Computed values

Crystal, Space group, Theory, Remark, Energy of mixing from Nb2Ir2GaBi and Nb2Ir2GaSb in the I-42d structure [meV/atom]
Nb4Ir4Ga2BiSb, I-4, vdW-DF-cx, doubtful: it includes the strain energy of another functional's geometry, 1.768